β-Ga2O3 (C2/m) with 8.33% Ce occupancy of the Ga sublattice (N_Ce = 3.2×10²¹ cm⁻³) (charge-neutral periodic doping, site bonded to 6 oxygen atoms, cell fixed to the undoped r2SCAN lattice, no spin-orbit interaction) was studied in HSE06 on r²SCAN geometries (remark: not checked against measurements; the valence band edge is ill-defined), where its computed mean energy of the minority-spin impurity band in the gap (above the valence band edge) equals 0.06 eV, its computed bottom of the minority-spin impurity band in the gap (above the valence band edge) equals 0.01 eV, its computed top of the minority-spin impurity band in the gap (above the valence band edge) equals 0.11 eV, its filling of the minority-spin impurity band in the gap equals 100 %, its share on Ce of the minority-spin impurity band in the gap equals 8 % and its share on Ce's neighbors of the minority-spin impurity band in the gap equals 54 %.

Within LAK on r²SCAN geometries, SnO2 (P42/mnm) doped on the Sn site at an atomic ratio Bi/(Bi+Sn) of 4.17% (1.1×10²¹ cm⁻³) (periodically doped with neutral impurities, r2SCAN cell parameters from before doping, excluding SOC) (remark: not checked against measurements; its carriers are neither clearly free nor bound) is found to have a computed mean energy of the minority-spin impurity band in the gap (above the valence band edge) of 2.11 eV, a computed bottom of the minority-spin impurity band in the gap (above the valence band edge) of 1.62 eV, a computed top of the minority-spin impurity band in the gap (above the valence band edge) of 2.24 eV, a filling of the minority-spin impurity band in the gap of 0.0 %, a share on Bi of the minority-spin impurity band in the gap of 30 % and a share on Bi's neighbors of the minority-spin impurity band in the gap of 43 %.

N-doped 2H-MoSe2 (P63/mmc) with 1.56% of Se sites substituted (5.0×10²⁰ cm⁻³) (layered bulk, periodic dopants (q = 0), undoped r2SCAN+rVV10 cell, w/o SOC) was studied in LAK on r²SCAN+rVV10 geometries (remark: not checked against measurements; its carriers are neither clearly free nor bound; the valence band edge is ill-defined), where its computed mean energy of the minority-spin impurity band in the gap (above the valence band edge) equals 0.18 eV, its computed bottom of the minority-spin impurity band in the gap (above the valence band edge) equals 0.13 eV, its computed top of the minority-spin impurity band in the gap (above the valence band edge) equals 0.26 eV, its filling of the minority-spin impurity band in the gap equals 5 %, its share on N of the minority-spin impurity band in the gap equals 11 % and its share on N's neighbors of the minority-spin impurity band in the gap equals 15 %.

GaN (space group P6_3mc) doped with 9.2×10²⁰ cm⁻³ of Si replacing 2.08% of the N atoms (periodically doped with neutral impurities, r2SCAN cell parameters from before doping, excluding SOC) was studied in LAK on r²SCAN geometries (remark: not checked against measurements; the valence band edge is ill-defined), where its computed mean energy of the minority-spin impurity band in the gap (above the valence band edge) equals 0.90 eV, its computed bottom of the minority-spin impurity band in the gap (above the valence band edge) equals 0.67 eV, its computed top of the minority-spin impurity band in the gap (above the valence band edge) equals 1.06 eV, its filling of the minority-spin impurity band in the gap equals 67 %, its share on Si of the minority-spin impurity band in the gap equals 23 % and its share on Si's neighbors of the minority-spin impurity band in the gap equals 27 %.

Within r2SCAN meta-GGA, 3C-SiC (F-43m) with In on 3.12% of the Si sites (1.5×10²¹ cm⁻³) (periodic array of neutral dopants, at the undoped r2SCAN lattice, no spin-orbit coupling) (remark: not checked against measurements; its carriers are neither clearly free nor bound; the valence band edge is ill-defined) is found to have a computed mean energy of the minority-spin impurity band in the gap (above the valence band edge) of 0.10 eV, a computed bottom of the minority-spin impurity band in the gap (above the valence band edge) of -0.04 eV, a computed top of the minority-spin impurity band in the gap (above the valence band edge) of 0.25 eV, a filling of the minority-spin impurity band in the gap of 58 %, a share on In of the minority-spin impurity band in the gap of 12 % and a share on In's neighbors of the minority-spin impurity band in the gap of 29 %.

Within HSE06 on r²SCAN+rVV10 geometries, substitutionally doped 2H-MoSe2 (P63/mmc, V on Mo, site fraction 12.5%, N_V = 2.0×10²¹ cm⁻³) (layered bulk, periodic dopants (q = 0), undoped r2SCAN+rVV10 cell, w/o SOC) (remark: not checked against measurements; its carriers are neither clearly free nor bound; the valence band edge is ill-defined) is found to have a computed mean energy of the minority-spin impurity band in the gap (above the valence band edge) of 0.18 eV, a computed bottom of the minority-spin impurity band in the gap (above the valence band edge) of 0.09 eV, a computed top of the minority-spin impurity band in the gap (above the valence band edge) of 0.54 eV, a filling of the minority-spin impurity band in the gap of 2 %, a share on V of the minority-spin impurity band in the gap of 17 % and a share on V's neighbors of the minority-spin impurity band in the gap of 14 %.

Within TASK on r²SCAN geometries, N-doped 3C-SiC (F-43m) with 3.7% of the Si sites substituted (1.8×10²¹ cm⁻³) (periodic dopant array, charge state q = 0, cell fixed to the undoped r2SCAN lattice, local symmetry 3m, no SOC) (remark: not checked against measurements; the valence band edge is ill-defined) is found to have a computed mean energy of the minority-spin impurity band in the gap (above the valence band edge) of 0.32 eV, a computed bottom of the minority-spin impurity band in the gap (above the valence band edge) of -0.28 eV, a computed top of the minority-spin impurity band in the gap (above the valence band edge) of 0.74 eV, a filling of the minority-spin impurity band in the gap of 100 %, a share on N of the minority-spin impurity band in the gap of 18 % and a share on N's neighbors of the minority-spin impurity band in the gap of 27 %.

N-doped 2H-WSe2 (P63/mmc) with 1.56% of Se sites substituted (5.0×10²⁰ cm⁻³) (layered bulk, periodic dopants (q = 0), undoped r2SCAN+rVV10 cell, w/o SOC) was studied in r²SCAN on r²SCAN+rVV10 geometries (remark: not checked against measurements; its carriers are neither clearly free nor bound; the valence band edge is ill-defined), where its computed mean energy of the minority-spin impurity band in the gap (above the valence band edge) equals 0.12 eV, its computed bottom of the minority-spin impurity band in the gap (above the valence band edge) equals 0.07 eV, its computed top of the minority-spin impurity band in the gap (above the valence band edge) equals 0.22 eV, its filling of the minority-spin impurity band in the gap equals 13 %, its share on N of the minority-spin impurity band in the gap equals 12 % and its share on N's neighbors of the minority-spin impurity band in the gap equals 14 %.

Within r2SCAN meta-GGA, 4H-SiC (P63mc) with B on 0.781% of the C sites (3.8×10²⁰ cm⁻³) (periodic array of neutral dopants, site beside 4 Si (quasi-cubic), at the undoped r2SCAN lattice, site symmetry 3m, no spin-orbit coupling) (remark: not checked against measurements; another form is close in energy, and other methods may prefer it; its carriers are neither clearly free nor bound; the valence band edge is ill-defined) is found to have a computed mean energy of the minority-spin impurity band in the gap (above the valence band edge) of 0.16 eV, a computed bottom of the minority-spin impurity band in the gap (above the valence band edge) of -0.01 eV, a computed top of the minority-spin impurity band in the gap (above the valence band edge) of 0.25 eV, a filling of the minority-spin impurity band in the gap of 36 %, a share on B of the minority-spin impurity band in the gap of 16 % and a share on B's neighbors of the minority-spin impurity band in the gap of 15 %.

InP (F-43m) with C replacing 3.12% of the In atoms (6.1×10²⁰ cm⁻³) (periodic array of neutral dopants, at the undoped r2SCAN+rVV10 lattice, site symmetry 3m, no spin-orbit coupling) was studied in LAK on r²SCAN geometries (remark: not checked against measurements; another form is close in energy, and other methods may prefer it), where its computed mean energy of the minority-spin impurity band in the gap (above the valence band edge) equals 1.37 eV, its computed bottom of the minority-spin impurity band in the gap (above the valence band edge) equals 1.18 eV, its computed top of the minority-spin impurity band in the gap (above the valence band edge) equals 1.42 eV, its filling of the minority-spin impurity band in the gap equals 0.0 %, its share on C of the minority-spin impurity band in the gap equals 28 % and its share on C's neighbors of the minority-spin impurity band in the gap equals 15 %.

Within TASK on r²SCAN geometries, In-doped 3C-SiC (F-43m) with 3.7% of the Si sites substituted (1.8×10²¹ cm⁻³) (periodically doped with neutral impurities, r2SCAN cell parameters from before doping, excluding SOC) (remark: not checked against measurements; its carriers are neither clearly free nor bound; the valence band edge is ill-defined) is found to have a computed mean energy of the minority-spin impurity band in the gap (above the valence band edge) of 0.23 eV, a computed bottom of the minority-spin impurity band in the gap (above the valence band edge) of -0.06 eV, a computed top of the minority-spin impurity band in the gap (above the valence band edge) of 0.49 eV, a filling of the minority-spin impurity band in the gap of 54 %, a share on In of the minority-spin impurity band in the gap of 15 % and a share on In's neighbors of the minority-spin impurity band in the gap of 35 %.

3C-SiC (F-43m) at a substitutional N doping level of 4.5×10²⁰/cm³ (0.926% of Si sites) (periodic dopant array, charge state q = 0, cell fixed to the undoped r2SCAN lattice, local symmetry 3m, no SOC) was studied in LAK on r²SCAN geometries (remark: not checked against measurements), where its computed mean energy of the minority-spin impurity band in the gap (above the valence band edge) equals 0.43 eV, its computed bottom of the minority-spin impurity band in the gap (above the valence band edge) equals 0.39 eV, its computed top of the minority-spin impurity band in the gap (above the valence band edge) equals 0.49 eV, its filling of the minority-spin impurity band in the gap equals 100 %, its share on N of the minority-spin impurity band in the gap equals 23 % and its share on N's neighbors of the minority-spin impurity band in the gap equals 23 %.